DFT results

ωB97M-V/SMD//B3LYP-D4 predicts that the second transition state of Ge-Ge bond rupture in Ge(GeH3)(OH)F-GeH3, modelling germanium, by OH⁻(aq) (3 further explicit waters, etchant at 1 mol/L, associative path; at this point: Ge-Ge breaks) has a WBI of the Ge–Ge bond to the leaving group of 0.11, an IAO partial charge of the central Ge of 1.36 e and an intrinsic atomic orbital (IAO) charge of the departing germanium of -0.38 e.
ωB97M-V/SMD//B3LYP-D4 predicts that the transition state in the aqueous oxidation of the Ge-Ge bond of Ge(GeH3)2(OH)-GeH3 (a cluster model of germanium) by peracetic acid (3 further explicit waters, etchant at 1 mol/L, one-step oxidation; at this point: 2 Ge-O bonds form, Ge-Ge breaks, O-O breaks and H transfer) has a WBI of the Ge–Ge bond to the leaving group of 0.75, an IAO partial charge of the central Ge of 0.53 e, an intrinsic atomic orbital (IAO) charge of the departing germanium of 0.32 e and a WBI(Ge–O, forming) of 0.36.